First-principles data

We ran transition-state theory on PBEsol with r2SCAN+rVV10's prefactor on a single Ru atom adsorbed at the B step edge (triangular microfacet) of Re(0001) (remark: the same calculation in r2SCAN+rVV10 missed its lab check on barriers) and found that its rate per path of descending the step by a hop (25 °C) is 0.011 s⁻¹, its rate per path of descending the step by a hop (100 °C) is 9.3 s⁻¹, its rate per path of descending the step by a hop (250 °C) is 19000 s⁻¹ and its rate per path of descending the step by a hop (400 °C) is 1.3e+06 s⁻¹.

When an isolated Nb adatom at the A-type step (square microfacet) of Ru(0001) is calculated with transition-state theory on PBEsol (remark: the same calculation in r2SCAN+rVV10 missed its lab check on barriers), the rate per path of descending the step by a hop (25 °C) is 0.00022 s⁻¹, the rate per path of descending the step by a hop (100 °C) is 0.36 s⁻¹, the rate per path of descending the step by a hop (250 °C) is 1700 s⁻¹ and the rate per path of descending the step by a hop (400 °C) is 180000 s⁻¹.

When a Zn monomer at a close-packed step on Ta(110) is calculated with transition-state theory on RPBE with PBEsol's prefactor (remark: the same calculation in r2SCAN+rVV10 missed its lab check on barriers), the rate per path of descending the step by a hop (25 °C) is 4.2e+07 s⁻¹, the rate per path of descending the step by a hop (100 °C) is 3.5e+08 s⁻¹, the rate per path of descending the step by a hop (250 °C) is 3.9e+09 s⁻¹ and the rate per path of descending the step by a hop (400 °C) is 1.5e+10 s⁻¹.

When a single Hf atom adsorbed at the B step edge (triangular microfacet) of Pt(111) is calculated with transition-state theory on r2SCAN+rVV10 with PBEsol's prefactor (remark: this method missed its lab check on barriers; the adatom is metastable, as it's lower once it enters or rearranges the surface; the slab's magnetism may be an artefact), the rate per path of descending the step by a hop (25 °C) is 0.025 s⁻¹, the rate per path of descending the step by a hop (100 °C) is 15 s⁻¹, the rate per path of descending the step by a hop (250 °C) is 23000 s⁻¹ and the rate per path of descending the step by a hop (400 °C) is 1.3e+06 s⁻¹.

When a Mo monomer at a close-packed step on Ag(100) is calculated with transition-state theory on r2SCAN+rVV10 (remark: this method missed its lab check on barriers; the adatom is metastable, as it's lower once it enters or rearranges the surface), the rate per path of descending the step by a hop (25 °C) is 5.3 s⁻¹, the rate per path of descending the step by a hop (100 °C) is 1200 s⁻¹, the rate per path of descending the step by a hop (250 °C) is 610000 s⁻¹ and the rate per path of descending the step by a hop (400 °C) is 1.9e+07 s⁻¹.

We ran transition-state theory on RPBE with r2SCAN+rVV10's prefactor on a single Zn atom adsorbed at the B step edge (triangular microfacet) of Cu(111) (remark: the same calculation in r2SCAN+rVV10 missed its lab check on barriers) and found that its rate per path of descending the step by a hop (25 °C) is 7.1e+09 s⁻¹, its rate per path of descending the step by a hop (100 °C) is 2.2e+10 s⁻¹ and its rate per path of descending the step by a hop (250 °C) is 8.2e+10 s⁻¹.

When a single Au atom adsorbed at the B step edge (triangular microfacet) of Rh(111) is calculated with transition-state theory on PBEsol (remark: the same calculation in r2SCAN+rVV10 missed its lab check on barriers), the rate per path of descending the step by a hop (25 °C) is 56000 s⁻¹, the rate per path of descending the step by a hop (100 °C) is 1.7e+06 s⁻¹, the rate per path of descending the step by a hop (250 °C) is 7.9e+07 s⁻¹ and the rate per path of descending the step by a hop (400 °C) is 6.8e+08 s⁻¹.

When a single Al adatom at a B-type step on Al(111) with Ge in every other edge site is calculated with transition-state theory on r2SCAN+rVV10 (remark: this method missed its lab check on barriers; the adatom is metastable, as it's lower once it enters or rearranges the surface; the added element's arrangement is assumed; only a scale, as the barrier is under 3 kT), the rate per path of descending the step by a hop (100 °C) is 1.6e+11 s⁻¹, the rate per path of descending the step by a hop (250 °C) is 3.6e+11 s⁻¹ and the rate per path of descending the step by a hop (400 °C) is 5.7e+11 s⁻¹.